Calculations on electrons in Nd4Cu2O7 (C2/m) with r2SCAN+SOC yield a Seebeck coefficient at 600 K (doping 1e+18 per cm³) of -493 μV/K, a Seebeck coefficient at 600 K (doping 1e+19 per cm³) of -298 μV/K, a Seebeck coefficient at 600 K (doping 1e+20 per cm³) of -125 μV/K and a Seebeck coefficient at 600 K (doping 1e+21 per cm³) of -67 μV/K.
Calculations on CB electrons in Sr₅SeS₄ (C2/m, monoclinic) with r2SCAN+SOC yield a Seebeck coefficient at 600 K (doping 1e+18 per cm³) of -586 μV/K, a Seebeck coefficient at 600 K (doping 1e+19 per cm³) of -389 μV/K, a Seebeck coefficient at 600 K (doping 1e+20 per cm³) of -200 μV/K and a Seebeck coefficient at 600 K (doping 1e+21 per cm³) of -59 μV/K.
With HSE06+SOC, we obtain for holes in strontium diselenite (P1̄, triclinic) (remark: The holes are so heavy that they may hop rather than move in bands, which the calculation assumes) a Seebeck coefficient at 600 K (doping 1e+18 per cm³) of 738 μV/K, a Seebeck coefficient at 600 K (doping 1e+19 per cm³) of 539 μV/K, a Seebeck coefficient at 600 K (doping 1e+20 per cm³) of 342 μV/K and a Seebeck coefficient at 600 K (doping 1e+21 per cm³) of 150 μV/K.
Calculations on holes in TaSbF₁₀ (P1̄, triclinic) with HSE06+SOC (remark: The holes are so heavy that they may hop rather than move in bands, which the calculation assumes) yield a Seebeck coefficient at 600 K (doping 1e+18 per cm³) of 867 μV/K, a Seebeck coefficient at 600 K (doping 1e+19 per cm³) of 668 μV/K, a Seebeck coefficient at 600 K (doping 1e+20 per cm³) of 470 μV/K and a Seebeck coefficient at 600 K (doping 1e+21 per cm³) of 275 μV/K.
Calculations on holes in barium calcium tungstate (Fm3̄m, cubic) with r2SCAN+SOC yield a Seebeck coefficient at 600 K (doping 1e+18 per cm³) of 828 μV/K, a Seebeck coefficient at 600 K (doping 1e+19 per cm³) of 630 μV/K, a Seebeck coefficient at 600 K (doping 1e+20 per cm³) of 432 μV/K and a Seebeck coefficient at 600 K (doping 1e+21 per cm³) of 234 μV/K.
Calculations on CB electrons in zincblende magnesium telluride with HSE06+SOC yield a Seebeck coefficient at 600 K (doping 1e+18 per cm³) of -402 μV/K, a Seebeck coefficient at 600 K (doping 1e+19 per cm³) of -226 μV/K and a Seebeck coefficient at 600 K (doping 1e+20 per cm³) of -136 μV/K.
Calculations on electrons in Nb3Sb2Te5 (I-43m) with HSE06+SOC yield a Seebeck coefficient at 600 K (doping 1e+18 per cm³) of -638 μV/K, a Seebeck coefficient at 600 K (doping 1e+19 per cm³) of -441 μV/K, a Seebeck coefficient at 600 K (doping 1e+20 per cm³) of -256 μV/K and a Seebeck coefficient at 600 K (doping 1e+21 per cm³) of -92 μV/K.
Calculations on CB electrons in Ba₂Ga₂SiO₇ (P2₁, monoclinic) with r2SCAN+SOC yield a Seebeck coefficient at 600 K (doping 1e+18 per cm³) of -471 μV/K, a Seebeck coefficient at 600 K (doping 1e+19 per cm³) of -277 μV/K and a Seebeck coefficient at 600 K (doping 1e+20 per cm³) of -109 μV/K.
With HSE06+SOC, we obtain for CB electrons in Sr₄Bi₆O₁₉ (I23, cubic) a Seebeck coefficient at 600 K (doping 1e+18 per cm³) of -459 μV/K, a Seebeck coefficient at 600 K (doping 1e+19 per cm³) of -265 μV/K and a Seebeck coefficient at 600 K (doping 1e+20 per cm³) of -101 μV/K.
Calculations on holes in Ag₂CdSnTe₂Se₂ (Fmm2, orthorhombic) with HSE06+SOC yield a Seebeck coefficient at 600 K (doping 1e+18 per cm³) of 325 μV/K, a Seebeck coefficient at 600 K (doping 1e+19 per cm³) of 346 μV/K, a Seebeck coefficient at 600 K (doping 1e+20 per cm³) of 191 μV/K and a Seebeck coefficient at 600 K (doping 1e+21 per cm³) of 86 μV/K.
With r2SCAN+SOC, we obtain for holes in Cu₄HfS₄ (I4̄2m, tetragonal) a Seebeck coefficient at 600 K (doping 1e+18 per cm³) of 790 μV/K, a Seebeck coefficient at 600 K (doping 1e+19 per cm³) of 592 μV/K, a Seebeck coefficient at 600 K (doping 1e+20 per cm³) of 397 μV/K and a Seebeck coefficient at 600 K (doping 1e+21 per cm³) of 216 μV/K.
With HSE06+SOC, we obtain for electrons in CaPbO3 (Pnma) a Seebeck coefficient at 600 K (doping 1e+18 per cm³) of -472 μV/K, a Seebeck coefficient at 600 K (doping 1e+19 per cm³) of -277 μV/K and a Seebeck coefficient at 600 K (doping 1e+20 per cm³) of -110 μV/K.
With HSE06+SOC, we obtain for CB electrons in lithium ditungstate (P1̄, triclinic) (remark: The electrons are so heavy that they may hop rather than move in bands, which the calculation assumes) a Seebeck coefficient at 600 K (doping 1e+18 per cm³) of -756 μV/K, a Seebeck coefficient at 600 K (doping 1e+19 per cm³) of -558 μV/K, a Seebeck coefficient at 600 K (doping 1e+20 per cm³) of -359 μV/K and a Seebeck coefficient at 600 K (doping 1e+21 per cm³) of -160 μV/K.
With HSE06 hybrid DFT, we obtain for holes in DyIr3B2 (P6/mmm) a Seebeck coefficient at 600 K (doping 1e+18 per cm³) of -12 μV/K, a Seebeck coefficient at 600 K (doping 1e+19 per cm³) of -12 μV/K, a Seebeck coefficient at 600 K (doping 1e+20 per cm³) of -12 μV/K and a Seebeck coefficient at 600 K (doping 1e+21 per cm³) of -12 μV/K.
Calculations on holes in CaMoN₃ (C2/m, monoclinic) with r2SCAN+SOC (remark: The undoped crystal's own electrons and holes change the coefficient by 10 μV/K or more up to 10¹⁹ per cm³ at 900 K, and the second set's often at heavier doping and lower temperature too. Those values hang on the gap, and on giving electrons and holes the same relaxation time. r2SCAN usually makes a gap too narrow. HSE06 gives these bands a gap of 1.73 eV) yield a Seebeck coefficient at 600 K (doping 1e+18 per cm³) of 811 μV/K, a Seebeck coefficient at 600 K (doping 1e+19 per cm³) of 614 μV/K, a Seebeck coefficient at 600 K (doping 1e+20 per cm³) of 415 μV/K and a Seebeck coefficient at 600 K (doping 1e+21 per cm³) of 212 μV/K.
Calculations on electrons in Ba2SrIn2As4 (C2/m) with HSE06+SOC yield a Seebeck coefficient at 600 K (doping 1e+18 per cm³) of -544 μV/K, a Seebeck coefficient at 600 K (doping 1e+19 per cm³) of -351 μV/K, a Seebeck coefficient at 600 K (doping 1e+20 per cm³) of -175 μV/K and a Seebeck coefficient at 600 K (doping 1e+21 per cm³) of -28 μV/K.
With HSE06+SOC, we obtain for CB electrons in YBi₂O₄F (P4/mmm, tetragonal) a Seebeck coefficient at 600 K (doping 1e+18 per cm³) of -434 μV/K, a Seebeck coefficient at 600 K (doping 1e+19 per cm³) of -242 μV/K and a Seebeck coefficient at 600 K (doping 1e+20 per cm³) of -87 μV/K.
With HSE06+SOC, we obtain for holes in lithium aluminum nitride (Ia3̄, cubic) a Seebeck coefficient at 600 K (doping 1e+18 per cm³) of 798 μV/K, a Seebeck coefficient at 600 K (doping 1e+19 per cm³) of 600 μV/K, a Seebeck coefficient at 600 K (doping 1e+20 per cm³) of 402 μV/K and a Seebeck coefficient at 600 K (doping 1e+21 per cm³) of 203 μV/K.
With r2SCAN+SOC, we obtain for electrons in wolframite-type ScNbO4 (P2/c) a Seebeck coefficient at 600 K (doping 1e+18 per cm³) of -783 μV/K, a Seebeck coefficient at 600 K (doping 1e+19 per cm³) of -585 μV/K, a Seebeck coefficient at 600 K (doping 1e+20 per cm³) of -390 μV/K and a Seebeck coefficient at 600 K (doping 1e+21 per cm³) of -213 μV/K.
Calculations on CB electrons in palladium(II) hexafluoroantimonate (P1̄, triclinic) with HSE06+SOC (remark: The electrons are so heavy that they may hop rather than move in bands, which the calculation assumes) yield a Seebeck coefficient at 600 K (doping 1e+18 per cm³) of -782 μV/K, a Seebeck coefficient at 600 K (doping 1e+19 per cm³) of -583 μV/K, a Seebeck coefficient at 600 K (doping 1e+20 per cm³) of -384 μV/K and a Seebeck coefficient at 600 K (doping 1e+21 per cm³) of -179 μV/K.
With HSE06+SOC, we obtain for holes in Ge₅SeS₄ (C2/m, monoclinic) a Seebeck coefficient at 600 K (doping 1e+18 per cm³) of 132 μV/K, a Seebeck coefficient at 600 K (doping 1e+19 per cm³) of 162 μV/K and a Seebeck coefficient at 600 K (doping 1e+20 per cm³) of 72 μV/K.
With HSE06+SOC, we obtain for holes in Sr₂(SeO₄)F₂ (C2/c, monoclinic) a Seebeck coefficient at 600 K (doping 1e+18 per cm³) of 726 μV/K, a Seebeck coefficient at 600 K (doping 1e+19 per cm³) of 527 μV/K, a Seebeck coefficient at 600 K (doping 1e+20 per cm³) of 329 μV/K and a Seebeck coefficient at 600 K (doping 1e+21 per cm³) of 132 μV/K.
With r2SCAN+SOC, we obtain for CB electrons in BiGa₂O₂(AsO₄) (C2/c, monoclinic) a Seebeck coefficient at 600 K (doping 1e+18 per cm³) of -523 μV/K, a Seebeck coefficient at 600 K (doping 1e+19 per cm³) of -327 μV/K, a Seebeck coefficient at 600 K (doping 1e+20 per cm³) of -147 μV/K and a Seebeck coefficient at 600 K (doping 1e+21 per cm³) of -36 μV/K.
With r2SCAN+SOC, we obtain for CB electrons in Cu₂ZnTiS₄ (I4̄2m, tetragonal) (remark: The undoped crystal's own electrons and holes change the coefficient by 10 μV/K or more up to 10¹⁸ per cm³ at 600 K and up to 10¹⁹ at 900 K, and the second set's often at heavier doping and lower temperature too. Those values hang on the gap, and on giving electrons and holes the same relaxation time. r2SCAN usually makes a gap too narrow. HSE06 gives these bands a gap of 1.64 eV) a Seebeck coefficient at 600 K (doping 1e+18 per cm³) of -601 μV/K, a Seebeck coefficient at 600 K (doping 1e+19 per cm³) of -443 μV/K, a Seebeck coefficient at 600 K (doping 1e+20 per cm³) of -254 μV/K and a Seebeck coefficient at 600 K (doping 1e+21 per cm³) of -104 μV/K.
Calculations on holes in CuScAs2O7 (C2) with r2SCAN+SOC (remark: The undoped crystal's own electrons and holes change the coefficient by 10 μV/K or more up to 10¹⁹ per cm³ at 600 K and up to 10²⁰ at 900 K, and the second set's often at heavier doping and lower temperature too. Those values, of which some even have their sign reversed, hang on the gap, and on giving electrons and holes the same relaxation time. r2SCAN usually makes a gap too narrow. HSE06 gives these bands a gap of 2.11 eV; The holes are so heavy that they may hop rather than move in bands, which the calculation assumes) yield a Seebeck coefficient at 600 K (doping 1e+18 per cm³) of -366 μV/K, a Seebeck coefficient at 600 K (doping 1e+19 per cm³) of 392 μV/K, a Seebeck coefficient at 600 K (doping 1e+20 per cm³) of 400 μV/K and a Seebeck coefficient at 600 K (doping 1e+21 per cm³) of 202 μV/K.
With HSE06+SOC, we obtain for holes in BiGeF₅ (P1, triclinic) a Seebeck coefficient at 600 K (doping 1e+18 per cm³) of 761 μV/K, a Seebeck coefficient at 600 K (doping 1e+19 per cm³) of 563 μV/K, a Seebeck coefficient at 600 K (doping 1e+20 per cm³) of 365 μV/K and a Seebeck coefficient at 600 K (doping 1e+21 per cm³) of 173 μV/K.
With HSE06+SOC, we obtain for CB electrons in Bi₃AsTe₃ (P2₁/m, monoclinic) a Seebeck coefficient at 600 K (doping 1e+18 per cm³) of -102 μV/K, a Seebeck coefficient at 600 K (doping 1e+19 per cm³) of -106 μV/K, a Seebeck coefficient at 600 K (doping 1e+20 per cm³) of -133 μV/K and a Seebeck coefficient at 600 K (doping 1e+21 per cm³) of -72 μV/K.
With r2SCAN+SOC, we obtain for CB electrons in RbAu(SeO₄)₂ (C2/m, monoclinic) a Seebeck coefficient at 600 K (doping 1e+18 per cm³) of -756 μV/K, a Seebeck coefficient at 600 K (doping 1e+19 per cm³) of -557 μV/K, a Seebeck coefficient at 600 K (doping 1e+20 per cm³) of -358 μV/K and a Seebeck coefficient at 600 K (doping 1e+21 per cm³) of -152 μV/K.
With HSE06+SOC, we obtain for holes in pyrochlore lutetium titanate (Fd3̄m, cubic) a Seebeck coefficient at 600 K (doping 1e+18 per cm³) of 775 μV/K, a Seebeck coefficient at 600 K (doping 1e+19 per cm³) of 577 μV/K, a Seebeck coefficient at 600 K (doping 1e+20 per cm³) of 379 μV/K and a Seebeck coefficient at 600 K (doping 1e+21 per cm³) of 187 μV/K.
Calculations on holes in Ag₂Al₂TeS₃ (C2, monoclinic) with r2SCAN+SOC yield a Seebeck coefficient at 600 K (doping 1e+18 per cm³) of 782 μV/K, a Seebeck coefficient at 600 K (doping 1e+19 per cm³) of 584 μV/K, a Seebeck coefficient at 600 K (doping 1e+20 per cm³) of 386 μV/K and a Seebeck coefficient at 600 K (doping 1e+21 per cm³) of 190 μV/K.
With r2SCAN+SOC, we obtain for holes in Ba₃In₂WO₉ (P3̄m1, trigonal) a Seebeck coefficient at 600 K (doping 1e+18 per cm³) of 802 μV/K, a Seebeck coefficient at 600 K (doping 1e+19 per cm³) of 603 μV/K, a Seebeck coefficient at 600 K (doping 1e+20 per cm³) of 406 μV/K and a Seebeck coefficient at 600 K (doping 1e+21 per cm³) of 210 μV/K.
With r2SCAN+SOC, we obtain for CB electrons in HfOSe (P2₁3, cubic) a Seebeck coefficient at 600 K (doping 1e+18 per cm³) of -706 μV/K, a Seebeck coefficient at 600 K (doping 1e+19 per cm³) of -508 μV/K, a Seebeck coefficient at 600 K (doping 1e+20 per cm³) of -314 μV/K and a Seebeck coefficient at 600 K (doping 1e+21 per cm³) of -143 μV/K.